Compound; Space group; System; lab value; Functional; Remark; Result
ordered WTe1.5S0.5; -; freestanding sheet, +1.5% equibiaxial in-plane strain; -; r2SCAN; doubtful; EA 4.0 eV
BiCuSeO; P4/nmm; at 2.5 GPa; -; LDA; -; lowest zone-center optical phonon frequency (negative if imaginary) 58.01 cm⁻¹
W2MoSe6; -; freestanding sheet, cell parameters taken from W2MoS6; -; HSE06@PBE; -; calculated Eg^dir 2.277 eV
cubic CsTlCl3; Fm-3m, No. 225; uniaxially strained by +1.5% along [111]; -; SevenNet-0 (machine-learned potential); -; "strain energy 0.180 meV/atom; applied uniaxial stress (σ > 0 for tension) 0.124 GPa"
Mg2ZnO3; P3m1, No. 156; -2.4% (0001) biaxial strain; -; r2SCAN; -; "hole effective mass mh* harmonically averaged over directions 1.099 m_e; strain energy 9.299 meV/atom; mean in-plane stress σ∥ (positive = tensile) -5.475 GPa"
SnGeS2; P4/mmm; -; -; PBEsol; -; "lattice parameter a 3.931 angstrom; lattice parameter c 5.558 angstrom; volumetric mass density 4.940 g/cm^3; mean NN distance 2.779 angstrom"
Mg2Zn4Se3Te3; P3m1, No. 156; -; -; MACE-MPA-0+D3(BJ) (machine-learned potential); -; average volume per atom 27 Å³/atom
Heusler MnPd2Ge; Fm-3m; -; saturation moment per atom = 0.8 μB; PBE; -; net magnetic moment μ 1.0 μB per atom
ordered AlP0.5As0.5; P-4m2, No. 115; -; -; PBE; -; lowest zone-center optical phonon frequency (negative if imaginary) 120.8 cm⁻¹
Sn4GeSeTe4; R3m; -; -; PBE; -; average volume per atom 31 Å³/atom
IrMnSb; F-43m, No. 216; cell parameters taken from NiMnSb; -; PBEsol; -; "elastic stiffness constant C12 241.6 GPa; elastic stiffness constant C44 49.40 GPa; maximum atom-resolved spin moment 3.025 μ_B; Poisson's ratio (Hill) 0.420; longitudinal sound speed in the polycrystalline material 5.134 km/s; vt (polycrystal) 1.901 km/s"
Zn7S5Se2; I-4m2, No. 119; -; -; PBEsol+D3; -; hole effective mass mh* harmonically averaged over directions 0.372 m_e
ordered Ti0.5Hf0.5C; P6_3mc, No. 186; -; -; LDA; -; formation energy from the elements -0.3 eV/atom
SnSSe; -; freestanding sheet, +6% equibiaxial in-plane strain; -; HSE06@PBE; doubtful; EA 5.2 eV
alpha-Cr; -; -; -; PBEsol; doubtful; "near-Fermi-level density of states (DOS, window half-width ≈ 0.2 eV) 0.699 states/eV per atom; average electron speed at the Fermi level 5.226 10⁵ m/s"
NaLiSb2Se4; Pmm2; +1% uniaxial strain along [001]; -; r2SCAN; -; average volume per atom 25 Å³/atom
Fe2SiP; Pmc2_1, No. 26; alternating spin-up and spin-down (100) planes; -; r2SCAN; doubtful: it includes the strain energy of another functional's geometry; relative energy vs. the run started from ferromagnetic order 77.54 meV per Fe atom
ZnGeCl6; R-3, No. 148; -; -; r2SCAN+D3(BJ); doubtful: it includes the strain energy of another functional's geometry; formation energy from the elements -1.0 eV/atom
ordered GeS0.5Se0.5; Pmc2_1, No. 26; +3% (001) biaxial strain; -; rev-vdW-DF2; -; "lattice parameter a 3.900 angstrom; b lattice parameter 4.482 angstrom; lattice parameter c 10.62 angstrom; volumetric mass density 4.583 g/cm^3; mean NN distance 2.497 angstrom; shortest center-to-vertex distance in the S coordination polyhedron 2.428 angstrom"
cristobalite-like BPO4; -; -; -; RPBE; doubtful; hole effective mass mh* harmonically averaged over directions 3.888 m_e
Ti5MoC6; C2/m, No. 12; -; -; GFN1-xTB (tight binding); -; compression modulus 253 GPa
RuCo2NiSi8; Cmmm, No. 65; -; -; PBE; doubtful: it includes the strain energy of another functional's geometry; formation energy from the elements -0.4 eV/atom
Ru4GeSi; P-6m2; -; -; r2SCAN; -; "near-Fermi-level density of states (DOS, window half-width ≈ 0.2 eV) 0.890 states/eV per atom; spin polarisation near the Fermi level -48.76 %; maximum atom-resolved spin moment 1.076 μ_B"
NiCuIn; P3m1, No. 156; -; -; SevenNet-0 (machine-learned potential); -; average volume per atom 15 Å³/atom